amorphous SiO2 with 4.1 OH per nm², reaction O-H* + Ru(cymene)(chd) → O-Ru(chd)(cymene·H)* (Ru(cymene)(chd) = (1,3-cyclohexadiene)(p-cymene)ruthenium) at a full inhibitor layer of bis(dimethylamino)dimethylsilane (bound by SiMe2(NMe2)2 + H* → SiC4H12N* + C2H7N; 2.1 per nm²), 1.45 nm² cell, gas at 10 Pa by transition-state theory on HSE06-D3(BJ)//r2SCAN+rVV10 (remark: not checked against measurements; from a constrained structure, not a true saddle; one patch of a glass that a learned potential made; the slab has a lower form; with estimated vibrations) => log10 of the rate constant of the reaction from the adsorbed state in s⁻¹ (250 °C) -9.5